Computed values

formula, space group, lab value, functional, remark, enthalpy of formation [eV atom⁻¹]
Br3La3Sc, Pm-3m, -, PBE, -, -1.0
B4GeZn, Pmmm, -, LDA, doubtful: it includes the strain energy of another functional's geometry, 0.5
ScLuTa2O8, P2, -, r²SCAN, -, -3.5
As2In4PSb, Pmm2, -, PBEsol, -, -0.1
GaNaSe2, I-42d, -, r²SCAN, doubtful: it includes the strain energy of another functional's geometry, -1.0
TaSi3C4, P3m1, -, PBE, -, -0.1
S2Sn, Fd-3m, "S2Sn (berndtite, P-3m1): formation enthalpy = -153.6 kJ/mol (298 K)", PBE, -, -0.4
MgCd2ZnSe4, R3m, -, r²SCAN, -, -0.9
MgSnP2, Ima2, -, PBE, -, 0.0
InSbSeTe2, R3m, -, LDA, -, -0.3
Cd2S3Sr, Cmmm, -, PBE, doubtful: it includes the strain energy of another functional's geometry, -0.8
Ba2O6PbSn, Fm-3m, -, SevenNet-l3i5+D3(BJ) (machine-learned potential), -, -2.0
CoPd3Cu2Sn6, P-3m1, -, PBE, doubtful: it includes the strain energy of another functional's geometry, -0.2
MoS4V, P-6m2, -, LDA, doubtful: it includes the strain energy of another functional's geometry, -1.1
MnPt3, P4/mmm, -, PET-OMat-S (machine-learned potential), not the ground state, -0.4
PdHg, P213, PdHg (P4/mmm): formation enthalpy = -11.3 kcal/mol, PET-OMAD-S (machine-learned potential), -, -0.2